First-principles data

Ta(NH2)Cl3*-to-Ta(HCl)(NH)Cl2* step on an ε-TaN(10-11) slab terminated by N atoms by optB88-vdW//rev-vdW-DF2 (remark: the same calculation in rev-vdW-DF2 missed its lab check) -> activation energy from the adsorbed reactant 1.84 eV
amorphous Ga2O3 (a-Ga2O3), Ga atom (neighbours O at 1.86, 1.93, 1.95, 1.96 and 2.00 Å; nearest metal Ga at 2.81 Å; 2.33 Å from the defect) at interstitial H (charge +1; as a hydroxyl; nearest metals Ga at 2.3 Å, Ga at 2.3 Å, Ga at 2.8 Å, Ga at 2.8 Å and Ga at 3.2 Å) by r2SCAN ΔSCF (remark: not checked against measurements; a learned potential made the glass; without the cell's charged background, about 0.2 eV higher per unit of positive charge) -> ΔBE(Ga 2p) relative to the Ga mean in the defect-free film 0.54 eV